{"compound": "InGaZnO4 in the amorphous state", "system": "Ga atom (bonded to 4 O; 3.04 Å from the defect) at interstitial H (charge -1; as a hydroxyl; nearest metals Ga at 2.2 Å, Zn at 2.4 Å, Ga at 2.4 Å, In at 2.9 Å and Ga at 3.0 Å)", "method": "DFT (r2SCAN)", "remark": "not checked against measurements; a learned potential made the glass; metals trap two of the electrons, and in HSE06 such forms are almost never as stable as charge +1; includes a lasting rearrangement of the glass; without the cell's charged background, about 0.2 eV higher per unit of positive charge; with the core hole its sign may differ", "initial-state ΔBE(Ga 1s) vs. the Ga mean in the defect-free film [eV]": 0.11, "initial-state gallium 1s core-electron binding energy minus that of the same atom without the defect [eV]": 0.13}
{"compound": "dried a-SiO2 slab with a free OH coverage of 1.4 nm⁻² and strained Si exposed at the surface", "system": "Si atom (bonded to 3 H and N) of intact adsorbed SiH3(NiPr2), surface concentration Γ = 0.69 nm⁻²", "method": "PBEsol ΔSCF on r2SCAN+rVV10 geometries", "remark": "its lab check passed, but had no case like this; one small patch, and a learned potential made the glass; the surface is metastable, as it has a lower form; at best metastable, as a reacted form is lower", "Si 2p3/2 core-electron binding energy (CEBE) from the adsorbate-free substrate's vacuum level on a scale anchored to one measured line [eV]": 107.23, "Si 2p3/2 binding energy shift relative to the substrate peak [eV]": -1.34}